Simulation summary

Formula  Symmetry  Functional  Formation energy per atom [eV atom⁻¹]
FeOsRhGe  F-43m  GGA-PBEsol  0.0